formula	symmetry	theory	volume per atom [Å³ per atom]
NiCs2SbAs	P2_1/m	DFT (r2SCAN)	35